Crystal  Symmetry  Theory  Shear modulus μ [GPa]  Young's modulus [GPa]  experiment
Mg2ScO2(BO3)  #6  r2SCAN  83  210  -
Sc3BeC4  #71  r2SCAN  128  305  -
Lu2CdTe4  #227  r2SCAN+rVV10  16  43  -
fluorite-type scandium dihydride  -  PBE  66  161  -
IrF3 (iridium trifluoride)  #167  PBE  29  74  -
SrBeAsF  #129  r2SCAN  42  105  -
ScNbH4  #123  r2SCAN  39  106  -
EuNbO3  #74  r2SCAN  61  164  -
inverse perovskite Sc3AlN  -  PBE  86  205  Young's modulus = 249 GPa (cubic)
K2AgAuO4  #38  r2SCAN  17  43  -
CoBO3  #176  r2SCAN+U  72  175  -
BiCuSe2  Pnma  r2SCAN+rVV10  21  55  -
CeAuIn  #189  PBE  28.5  75  -
WB5 (tungsten pentaboride)  #187  r2SCAN  230.3  546  -
Mo2ZnN  #187  r2SCAN  74  198  -
Ti2CF2 MXene  -  r2SCAN+rVV10  54  135  -
Na2Al3F11  #63  r2SCAN+rVV10  30  78  -
CsCl-type MgAg  -  PBE  28  74  -
AgCuI2  #122  r2SCAN+rVV10  8  23  -
Cr2Mn2Ge2C  #139  r2SCAN+rVV10  43  114  -
ScPt2In  #139  r2SCAN  43  117  -
Li2PdO2  #71  r2SCAN+rVV10  49  127  -
HgAs2O6  #162  PBE  35  96  -
Zr2Pd3AgIn2  #160  r2SCAN  30  84  -